Computed values

CsLiSeO4 (space group F-43m) was studied in DFT-PBEsol (remark: without LO-TO splitting), where its highest-frequency Γ mode without LO–TO splitting equals 886 cm^-1.

Within HISS, In4Ga2P3Bi3 (space group Pmm2) is found to have an atomic volume of 28.8 Å³ per atom.

Within DFT-PBEsol, TaTiN2 (space group Cmc2_1) (with the lattice vectors of TaWN2) is found to have a density of states within about 0.2 eV of the Fermi energy of 0.631 states/eV per atom.

Ga4SiGe3O14 (space group R-3m) was studied in hybrid DFT (HSE06), where its calculated Eg equals 2.83 eV.

Within DFT (r2SCAN), EuIr2Ge2 (space group I4/mmm) is found to have a magnetization M of 1.38 μB/atom.

Within r2SCAN+SOC, B5P3NSb (space group R3m) is found to have a density of states within about 0.2 eV of the Fermi energy of 0.050 states/eV per atom.

HfZrSn2S8 (space group C2/m) was studied in hybrid DFT (HSE06), where its calculated Eg equals 1.18 eV.

BaSrCuO2Se (space group I4/mmm) (+1% equibiaxial strain in (001)) was studied in r2SCAN+SOC, where its calculated Eg equals 0.00 eV.

Ta3Pd2 (space group I4/mmm) was studied in EAM (force field), where its GH equals 50.52 GPa, its polycrystalline Young's modulus (Hill) equals 138.0 GPa, its C11 equals 206.6 GPa, its C12 equals 155.9 GPa, its C13 equals 155.5 GPa and its C33 equals 196.6 GPa.

CsNaS (space group R-3m) was studied in PET-OMAD-S (machine-learned potential), where its B0 equals 13 GPa.

LaLuAg2Cu2Zn6 (space group Imm2) was studied in DFT-PBEsol (remark: without LO-TO splitting), where its highest-frequency Γ mode without LO–TO splitting equals 242 cm^-1.

Within PET-OMat-S+D3(BJ) (machine-learned potential), In2GaAlSb4 (space group P-4m2) is found to have a C44 of 29.01 GPa, a Hill-averaged Poisson ratio of 0.296, an empirical-model Hv of 3.205 GPa, a polycrystalline longitudinal sound velocity of 3.721 km s⁻¹, a transverse wave speed cT in a polycrystalline solid of 2.002 km s⁻¹ and a θD^el of 209.9 K.

Ga4NPSbAs (space group I-4) was studied in DFT-PBEsol, where its θD^el equals 367.2 K.

AlBAs2 (space group R3m) was studied in hybrid DFT (HSE06), where its atomic volume equals 18.1 Å³ per atom.

Cs5AgCl4 (space group I4/mmm) (uniaxial [001] strain of -0.8%) was studied in PET-MAD-S 1.6 (machine-learned potential), where its strain energy per atom equals 0.253 meV per atom and its σ_uniaxial (tensile > 0) equals -0.240 GPa.

Within rMGGAC, SrSbH (space group R3m) is found to have an average electron effective mass of 0.36 m0.

Within vdW-DF3-opt2, SrSb (space group Immm) is found to have a density of states within about 0.2 eV of the Fermi energy of 0.245 states/eV per atom and an avg. Fermi velocity vF of 3.672 10⁵ m/s.

La2NiZn (space group Amm2) was studied in DFT-PBEsol (remark: without LO-TO splitting), where its highest-frequency Γ mode without LO–TO splitting equals 181 cm^-1.

NaLaRuH6 (space group F-43m) was studied in DFT (LDA), where its calculated Eg equals 2.15 eV.

Na2HgBi (space group Cmcm) was studied in DFT-PBEsol (remark: doubtful), where its density of states within about 0.2 eV of the Fermi energy equals 0.306 states/eV per atom.

Na2MgZnAs2 (space group P-4m2) was studied in DFT-PBEsol, where its C13 equals 22.52 GPa, its C33 equals 87.70 GPa, its C44 equals 12.02 GPa, its Hill-averaged Poisson ratio equals 0.307, its polycrystalline longitudinal sound velocity equals 4.368 km s⁻¹ and its transverse wave speed cT in a polycrystalline solid equals 2.303 km s⁻¹.

Within hybrid DFT (HSE06), HfSi2GeO8 (space group Cmm2) is found to have a calculated direct gap Eg,dir of 4.703 eV.

TiNbP2 (space group P-3m1) (with the lattice vectors of TiWP2) was studied in hybrid DFT (HSE06) (remark: without LO-TO splitting), where its highest-frequency Γ mode without LO–TO splitting equals 431 cm^-1.

Within hybrid DFT (HSE06), HfTi2Zn3 (space group P4/mmm) is found to have a lowest Γ-point phonon frequency excluding acoustic modes (imaginary reported as negative) of 100.3 cm^-1.

Within DFT (LDA), KNa3N4Cl2 (space group Cm) is found to have a formation enthalpy of -0.96 eV per atom.

Y2Co3Ge (space group R-3m) was studied in PET-OMat-S (machine-learned potential), where its GH equals 44.11 GPa, its polycrystalline Young's modulus (Hill) equals 117.8 GPa, its C11 equals 192.9 GPa, its C12 equals 69.16 GPa, its C13 equals 86.74 GPa and its C33 equals 198.8 GPa.

Al6P2AsSb3 (space group P3m1) was studied in DFT-PBEsol, where its formation enthalpy equals -0.26 eV per atom.

Within PET-OMAD-S (machine-learned potential), MoCuAl (space group I4mm) is found to have an atomic volume of 13.7 Å³ per atom.

Within BEEF-vdW, CaZn5O6 (space group C222) is found to have an average electron effective mass of 0.24 m0.

Within DFT-PBEsol, Mg2LaNbO6 (space group R3) is found to have an atomic volume of 11.9 Å³ per atom.

MnCo4Ga3 (space group R-3m) (-1.2% equibiaxial strain in (0001)) was studied in DFT-PBEsol, where its density of states within about 0.2 eV of the Fermi energy equals 0.522 states/eV per atom, its degree of spin polarisation around EF equals 52.28 %, its maximum local spin moment equals 2.857 μB, its strain energy per atom equals 4.449 meV per atom and its mean in-plane stress σ∥ (positive = tensile) equals -5.364 GPa.

SrMgZnIn2 (space group I-4m2) was studied in DFT-PBEsol, where its lowest Γ-point phonon frequency excluding acoustic modes (imaginary reported as negative) equals 53.73 cm^-1, its phonon-limited basal-plane resistivity at room temperature equals 20.79 μΩ·cm, its phonon-limited resistivity along the c axis at room temperature equals 17.41 μΩ·cm, its electron-phonon interaction constant lambda equals 0.469 and its mean free path of electrons at room temperature equals 7.746 nm.